## TiHfCN in P4/mmm, no. 123
PBEsol results
resistivity at 300 K: 15 μΩ cm